Calculated properties

Formula & Space group & System & Method & Remark & Result \\
\hline
alpha-quartz SiO2 & P3221 & N on O's site next to interstitial Li, net spin 1 μB at charge +1 and 0 μB at charge 0 & HSE06 & such energies were too low in their lab check & vertical luminescence energy for conduction-band electron capture, initial defect charge +1 4.10 eV; vertical photoionization energy for electron emission from charge state 0 6.81 eV; vertical emission energy for recombination of a valence band hole with the defect in charge state 0 1.01 eV; E$_{abs}$ for hole photoemission to the valence band from q = +1 (vertical) 3.72 eV \\
wurtzite AlN & P6$_{3}$mc & Be-for-Al substitution ($\mathrm{Be_{Al}}$), 0 charge state, C_3v configuration & RPBE at r²SCAN's lattice & - & average distance between the defect Be atom and 3 neighboring N atoms 1.723 Å \\
elementary step CHNH$_{2}$* → CHNH* + H* at the Al/Ru-terminated (110) surface of RuAl & - & - & optB88-vdW//rev-vdW-DF2 & not checked against measurements & reaction energy with each species adsorbed separately -0.67 eV \\
aqueous-phase reaction of H$_{2}$O$_{2}$ with the titanium silicate model cluster Ti(OH)$_{3}$–OSi(OH)$_{3}$ that breaks the Ti–O bond but preserves the O–O bond & - & microsolvated by 3 extra waters, 1 mol/L etchant, metal binds the entering ligand first & LC-ωPBE-D3(BJ)/SMD//B3LYP-D4 & this method missed its lab check; includes the metal's uptake of water; the metal may hold too few waters; forms with a further bridge, which can be much lower, were left out & free energy of intermediate 3 with respect to the isolated reactants at 25 °C (bond not yet cleaved, metal bearing a new group other than water) -32.8 kJ mol⁻¹; free energy of the H-transfer transition state TS4 relative to the isolated reactants at 25 °C 4.3 kJ mol⁻¹; ΔG(INT4) vs. separated reactants, bond intact and a new non-water ligand on the metal, 25 °C -6.9 kJ mol⁻¹; relative free energy ΔG of the Ti–O bond-breaking transition state TS5 at 25 °C (separated reactants taken as zero) 5.5 kJ mol⁻¹; G$_{rel}$ of the product complex (25 °C, reference: infinitely separated reactants) -7.3 kJ mol⁻¹ \\
the reaction Ru(PhEt)(chd)* → Ru(chd)* + PhEt* on Ru(10-15) precovered with 1.2 PhEt per nm² & - & 1.69 nm² cell, PhEt: ethylbenzene, chd: 1,3-cyclohexadiene & optB88-vdW//rev-vdW-DF2 & the same calculation in rev-vdW-DF2 missed its lab check on clean surfaces' barriers; the saddle has no imaginary mode on a rigid slab; the clean surface's value is doubtful & TS energy shift, covered minus clean surface, gas-referenced 0.53 eV \\
reaction SiH$_{3}$N(C(CH$_{3}$)(NCH(CH$_{3}$)$_{2}$))(CH(CH$_{3}$)$_{2}$)* → iPr-amd* + SiH$_{3}$* on Ni/Si-terminated NiSi(010) (axes b < a < c) & - & iPr-amd: N,N'-diisopropylacetamidinate & harmonic transition-state theory on r²SCAN+rVV10//rev-vdW-DF2 & the same calculation in rev-vdW-DF2 missed its lab check on barriers; the surface itself rearranges; the barrier may be too low, as DFT didn't follow the whole path & reactive sticking coefficient at 300 °C (log10) 0.0 \\
4H-SiC & - & C interstitial complexed with a S-for-C substitution ($\mathrm{C_{i}}$–$\mathrm{S_{C}}$), hexagonal C site, spin moment 1 μB in charge state +1 and 0 μB in charge state 0, metastable in charge state +1 & HISS & it has rearranged away from the named sites; one vibration describes it poorly; such values missed their lab check & Huang-Rhys parameter for charge state +1, from the relaxed geometry of charge state 0 22; effective harmonic phonon energy of the q = +1 potential energy curve in the +1/0 configuration coordinate diagram 36 meV; Huang-Rhys parameter for charge state 0, from the relaxed geometry of charge state +1 16; effective harmonic phonon energy of the q = 0 potential energy curve in the +1/0 configuration coordinate diagram 58 meV; free-to-bound emission linewidth at 0 K (hole capture in charge state 0) 0.29 eV \\
(Sc, P) co-doped rutile TiO$_{2}$ with 1 Sc and 1 P on Ti sites in 16 formula units & - & lowest-energy configuration found, relaxed at zero stress, space group Cm, ideal rutile axes a ≤ b, single domain, clamped, 0 K & PBEsol & the same calculation in r2SCAN+rVV10 missed its lab check; functionals disagree on whether it's polar; the cell is polar, so this may be a frozen ferroelectric's response; undoped rutile TiO2 comes out much too soft & ⟨ε$_{s}$⟩ 245; static k-value in the a direction 177; b-axis static dielectric constant 177; static dielectric constant along c 379 \\
the gas-phase dissociative electron attachment e⁻ + Te(NH2)(NEt2) → Te(NEt2)⁻ + NH2 & - & - & r²SCAN-D4//ωB97X-D3(BJ) & not checked against measurements & reaction threshold energy from thermochemistry at 0 K 0.40 eV \\
Ag & Fm-3m & W migration by the vacancy mechanism, on Ag's site, paired with a vacancy of Ag & optB86b-vdW on r²SCAN geometries & the same calculation in r2SCAN missed its lab check on differences between solutes & activation energy of diffusion with equilibrium vacancies 2.21 eV; activation energy for diffusion with a frozen-in vacancy concentration 1.26 eV \\
amorphous multicomponent oxide with In, Ga and Zn cations in a mole ratio of 1:1:2 & - & O atom (of a hydroxyl; neighbours Zn at 2.05 Å (which has 5 O), Zn at 2.06 Å (4 O), In at 2.37 Å (5 O); H at 0.966 Å; 0.97 Å from the defect) at interstitial H (charge +1; as a hydroxyl; nearest metals Zn at 2.5 Å, Zn at 2.6 Å, In at 2.8 Å, Zn at 2.8 Å and Zn at 2.9 Å) & LAK with a full core hole on r²SCAN geometries & such values missed their lab check; a learned potential made the glass & O K-edge onset energy relative to that of the same atom in the defect-free cell 1.56 eV; change in oxygen K-edge X-ray absorption centroid energy from that of the same atom without the defect 0.89 eV \\
cyclo[C(CH$_{3}$)CH$_{2}$CH$_{2}$CH$_{2}$CH]* → cyclo[C(CH$_{3}$)CH$_{2}$CH$_{2}$CHCH]* + H* on Ir(100) & - & - & r²SCAN+rVV10//rev-vdW-DF2 & not checked against measurements & reaction energy with each species adsorbed separately -0.61 eV \\
α-Al$_{2}$O$_{3}$ & R$\bar{3}$c & Co in an interstitial position ($\mathrm{Co_{i}}$), charge +1, spin 1, about S6 symmetry, nucleus: Al with 6 O at 1.84 to 1.97 Å, 3.68 Å from the atom with the most spin, mean of 6 alike & PBEsol on HSE06 geometries & - & net spin within the atom's Voronoi cell 0.002 electrons \\
amorphous phase of HfAl$_{2}$O$_{5}$ & - & reaction Hf-O + NH3 → Hf-NH2 + H-O of one molecule with one Hf-O bond, one Hf–O bond (3.89 Å, chosen for a low saddle-point energy), Hf under attack 6-fold coordinated by O, leaving O shared by 1 Al and 2 Hf at 64°, 67° and 134° to the bond & transition-state theory on r²SCAN+rVV10 & not checked against measurements; a learned potential made the glass; other bonds change too; the search is unsure in glasses with a metal; the attacked bond doesn't fully break; a higher saddle may lie on the way; counted from a lower form of the glass; no tunnelling or back reaction & common logarithm of the rate per bond in s⁻¹ at sorption equilibrium with 1 bar of gas at 400 °C 5.4; common logarithm of the rate per bond in s⁻¹ at sorption equilibrium with 1 bar of gas at 900 °C 5.2 \\
a single Zn adatom at a close-packed step of Rh(100) & - & - & RPBE & - & energy at the lower step edge relative to the terrace -0.249 eV \\
Zn2SnO4 (P4122) with Mo on 3.12% of the Zn sites (7.7×10²⁰ cm⁻³) & - & periodic array of neutral dopants, site beside 6 O, at the undoped r2SCAN lattice, no spin-orbit coupling & LAK on r²SCAN geometries & not checked against measurements & magnetic moment per dopant atom 3.02 μ_B; local spin moment m_Mo 2.53 μ_B; local magnetic moment on the neighbors of Mo 0.14 μ_B \\
isolated Mg adatom on single-layer MoSe$_{2}$ & - & - & r²SCAN+rVV10 & - & shortest distance to an Se atom at the transition state of the lowest-barrier hop 2.92 Å; adatom z coordinate at the saddle point of the easiest hop, with the clean surface's topmost atom at z = 0 2.42 Å; Bader charge at the saddle point for the most favorable hop 0.55 e; adatom spin moment magnitude (Hirshfeld) at the lowest-barrier hopping saddle point 0.00 μ_B \\
gaseous Cu(OH)2 & - & name: dihydroxocopper & binary-encounter-Bethe (BEB) theory on G0W0 levels//ωB97X-D3(BJ) & not checked against measurements & total ionisation cross section σ$_{ion}$ for 12 eV electrons 0.0955 Å²; total ionisation cross section σ$_{ion}$ for 15 eV electrons 0.794 Å²; total ionisation cross section σ$_{ion}$ for 20 eV electrons 2.19 Å²; total ionisation cross section σ$_{ion}$ for 30 eV electrons 4.26 Å²; total ionisation cross section σ$_{ion}$ for 50 eV electrons 6.39 Å²; total ionisation cross section σ$_{ion}$ for 70 eV electrons 7.21 Å² \\
shorted capacitor of polar (Pca21) Hf0.5Zr0.5O2 (001) on Ti-ended TiN(111) and under Ir(111) & - & 8 cation planes thick, ordered alloy, rock-salt TiN and fcc Ir strained to fit the film, abrupt single-domain model, polarization counted from cubic fluorite, polarized toward the top interface, planes counted from the interface that the polarization points away from & r²SCAN+rVV10 & not checked against measurements; the top electrode is strained by up to 6.9% & out-of-plane polar cation–anion displacement in cation layer 2 0.34 Å; out-of-plane polar cation–anion displacement in cation layer 3 0.35 Å; out-of-plane polar cation–anion displacement in cation layer 4 0.36 Å; out-of-plane polar cation–anion displacement in cation layer 5 0.37 Å; out-of-plane polar cation–anion displacement in cation layer 6 0.37 Å; out-of-plane polar cation–anion displacement in cation layer 7 0.38 Å \\
ordered ZnSe$_{0.25}$S$_{0.75}$ & P$\bar{4}$3m & Bi-for-Se substitution ($\mathrm{Bi_{Se}}$), ordered structure, atoms exchanged with the bulk elements & r²SCAN with HSE06 band edges & not checked against measurements & defect formation enthalpy with the Fermi energy at midgap 3.80 eV; energetically most favorable charge state, Fermi level halfway between VBM and CBM 0.00 e \\
Si-doped AlP (F-43m, 7.6×10²⁰ cm⁻³, 3.12% of Al sites substituted) & - & neutral dopants in a periodic supercell, undoped r2SCAN lattice parameters, without SOC & TASK on r²SCAN geometries & not checked against measurements & doping-induced valence band edge shift (aligned at the host cores) -0.031 eV; Bloch spectral weight of the VB edge 99 %; Si-projected weight of the valence-band edge 0.3 %; dopant-induced CB edge shift (host-core reference) -0.098 eV; CBM spectral weight 98 %; CBM weight on Si 4.2 % \\
hydroxylated monoclinic HfO$_{2}$($\bar{1}$11) with terminal and bridging OH densities of 2.3 and 2.3 nm⁻² respectively & - & band of the symmetric Mo-O stretch of O bonded to Hf and Mo (one mode per cell) at the reacting site after the step O-H* + O-MoO2Cl* → (O)2MoO2* + HCl (earlier: MoO2Cl2 binds at O-H and loses Cl as HCl), in-plane cell area of 1.3 nm² & rev-vdW-DF2 & not checked against measurements; other bonds also changed, which the equation doesn't show; the product may have lower forms & I$_{IR}$ per cell (E ⊥ surface) 120 km/mol \\
baddeleyite (ZrO$_{2}$) & - & Si-for-Zr substitution complexed with a Si-for-Zr substitution ($\mathrm{Si_{Zr}}$–$\mathrm{Si_{Zr}}$), charge +1, spin 1/2, about C1 symmetry, nucleus: O with 1 O at 2.13 Å and 3 Zr at 2.16 to 2.21 Å, with the most spin & HSE06 & - & N$_{p}$↑ − N$_{p}$↓ in the atom's PAW sphere 0.511 electrons \\
amorphous multicomponent oxide with In, Ga and Zn cations in a mole ratio of 1:3:2 & - & Zn atom (with a share of the trapped electrons; neighbours O at 1.94 and 1.97 Å; nearest metal Ga at 2.49 Å; 1.16 Å from the defect) at an O vacancy with one H 3.6 Å away (charge -1; as H on metal; the missing O was bonded to 1 Ga and 3 Zn; the metals nearest to the vacant site are Zn at 1.2 Å, Ga at 1.6 Å, Zn at 2.4 Å, Ga at 3.0 Å and Ga at 3.5 Å) & r2SCAN & a learned potential made the glass; metals trap two of the electrons, and in HSE06 such forms are almost never as stable as charge +1 & Δn$_{s}$ in the atomic sphere relative to the same atom without the defect 0.14 \\
Cl diffusion along the coincidence interface of Mo(110) with Si-terminated 3C-SiC(111) & - & 6:5 lattice match, 19.5° rotation, strains of 2.3% and 0.2% in SiC & r2SCAN & this method missed its lab check; an idealized interface; may depend on the cell's width & Cl–V pair migration energy along [1$\bar{1}$2] (Mo sites) 3.21 eV \\
amorphous In-Ga-Zn oxide (In:Ga:Zn = 10:1:1) & - & O atom (bonded to 4 In; 2.74 Å from the defect) at an O vacancy (charge 0; the missing O was bonded to 4 In; nearest metals In at 1.7 Å, In at 2.0 Å, In at 2.5 Å, In at 2.9 Å and Zn at 3.7 Å) & r2SCAN & not checked against measurements; a learned potential made the glass; with the core hole its sign may differ & initial-state O 1s core-level shift (CLS) from the mean O binding energy in the defect-free film 0.20 eV; ΔE$_{B}$(O 1s, initial state) with respect to the same site in the defect-free cell 0.06 eV \\
coordination of the C$_{2}$H$_{3}$O$_{2}$⁻ anion to [Pt(C$_{2}$H$_{3}$O$_{2}$)(H$_{2}$O)$_{3}$]⁺ in water to yield neutral [Pt(C$_{2}$H$_{3}$O$_{2}$)$_{2}$(H$_{2}$O)$_{2}$] and release one H$_{2}$O & - & ligand, in any protonation state: acetate & ωB97M-V/SMD//B3LYP-D4 with 12 explicit outer waters & this method missed its lab check; the method's mean absolute error on like measurements is 2.5 log units & log K for binding at 25 °C 2.8; Δ$_{r}$G° at 25 °C -15.7 kJ mol⁻¹ \\
Hf(NMe2)4 adsorbed on amorphous Si3N4 with 4.3 F and 4.3 NH per nm² & - & associative (non-dissociative) adsorption at 0.86 nm⁻² & rev-vdW-DF2//r²SCAN+rVV10 & not checked against measurements; one small patch, and a learned potential made the glass; the surface is metastable, as it has a lower form & adsorption energy, defined as E(adsorbate/surface) − E(surface) − E(free adsorbate) -1.18 eV \\
LiNbO3-type LiTaO$_{3}$ & - & Ca-for-Ta substitution ($\mathrm{Ca_{Ta}}$) & HSE06 & this charge state isn't settled & d$_{min}$(Ca–O), q = +3 2.14 Å; distance of the Ca atom from the lattice site, charge +3 0.21 Å; d$_{min}$(Ca–O), q = +1 2.19 Å; distance of the Ca atom from the lattice site, charge +1 0.09 Å; d$_{min}$(Ca–O), q = -3 2.18 Å; distance of the Ca atom from the lattice site, charge -3 0.03 Å \\
NF$_{3}$ adsorbed on Cl-terminated Si(111), with one Cl on each top Si atom & - & associative (non-dissociative) adsorption at 0.87 nm⁻² & HSE06-D3//r²SCAN+rVV10 & not checked against measurements & adsorption energy, defined as E(adsorbate/surface) − E(surface) − E(free adsorbate) -0.09 eV \\
the aqueous equilibrium [Fe(C2H8N2)(H2O)4]²⁺ + C2H8N2 ⇌ [Fe(C2H8N2)2(H2O)2]²⁺ + 2 H2O & - & ligand, in any protonation state: ethylenediamine & LC-ωPBE-D3(BJ)/SMD//B3LYP-D4 with no outer waters & the same calculation in ωB97M-V/SMD missed its lab check; the method's mean absolute error on like measurements is 10.4 log units & log K for binding at 25 °C 10.7 \\
hydroxylated rutile SnO$_{2}$(110) with 4.7 terminal and 4.7 bridging OH groups per nm² & - & reaction O-H* + O-SnBr3* → (O)2SnBr2* + HBr (later ligand exchange; following O-H* + SnBr4 → O-SnBr3* + HBr; the grafted Sn is bonded to one O and one OH of the surface), A = 1.29 nm² per surface cell & RPBE//r²SCAN+rVV10 & r2SCAN+rVV10 missed its lab check on barriers; sensitive to the slab's thickness & energy barrier 1.10 eV; barrier for the back reaction of the adsorbed products 0.03 eV; overall kinetic barrier for reaction and desorption (largest cumulative climb between any state and a later one) 1.10 eV \\